{"compound": "B1 Fe1 H5 N1 O9 P2", "space_group": "P21/c", "method": "r2SCAN+U", "average spin moment per Fe atom including induced moments [Bohr magnetons]": 5}
{"compound": "Cl6 Cs1 Mg1 Pb1", "space_group": "P312", "method": "r2SCAN+rVV10", "electron effective mass [mₑ]": 3.30}
{"compound": "Au4 Mg2 Sn1", "space_group": "C2/m", "method": "r²SCAN", "interband ε_2 at 3 eV": 6.7, "interband ε_2 at 5 eV": 3.7}
{"compound": "Al2 Eu1 O8 Si2", "space_group": "P-3", "method": "r²SCAN", "enthalpy of formation [eV/atom]": -3.23}
{"compound": "C4H18B10N2", "space_group": "C2/c", "method": "r2SCAN+rVV10", "per-atom electron population of the occupied C(2p) states": 2.7, "mean energy of the filled carbon 2p states measured from the valence band edge [eV]": -6.77, "per-atom electron population of the occupied H(1s) states": 0.8, "mean energy of the filled hydrogen 1s states measured from the valence band edge [eV]": -4.90, "per-atom electron population of the occupied B(2p) states": 2.4, "mean energy of the filled boron 2p states measured from the valence band edge [eV]": -4.09}
{"compound": "Al3 Ir2 Pd1 Zr3", "space_group": "P-62m", "method": "r²SCAN", "σ_abs/V for a small spherical nanoparticle in water at λ = 400–700 nm [μm²/μm³]": 13, "σ_abs/V for a small spherical nanoparticle in water at λ = 700–1350 nm [μm²/μm³]": 4.3}
{"compound": "Cl6 Na1 Pu1 Sr1", "space_group": "P-31c", "method": "r2SCAN+rVV10", "Pu magnetic moment [Bohr magnetons]": 4.71}
{"compound": "Ag2 Al2 Y1", "space_group": "I4/mmm", "method": "r²SCAN", "Y 4d contribution to N(E_F) in states per eV per Y atom": 0.87, "Ag 4d contribution to N(E_F) in states per eV per Ag atom": 0.066, "Al 3p contribution to N(E_F) in states per eV per Al atom": 0.41}
{"compound": "Dy3 Tl5", "space_group": "Cmcm", "method": "r²SCAN", "interband ε_2 at 3 eV": 14, "interband ε_2 at 5 eV": 7.2}
{"compound": "Co2 La4 Mg3", "space_group": "P2/m", "method": "r²SCAN", "theoretical E_g [eV]": 0.00}
{"compound": "F6 Fr3 Mn1", "space_group": "I4/mmm", "method": "r2SCAN+U shifted to the HSE06 gap", "E_onset (direct absorption, α = 1/μm) [eV]": 3.60, "theoretical absorption onset relative to the band gap [eV]": 0.17, "E_onset (direct absorption, α = 10/μm) [eV]": 6.83, "α_dir(589 nm) [per μm]": 0.00, "limiting efficiency of a 0.5-micrometre-thick solar cell based on the direct absorption spectrum [%]": 0.5}
{"compound": "Cu1 Y3", "space_group": "Cmcm", "method": "r²SCAN", "enthalpy of formation [eV/atom]": -0.09}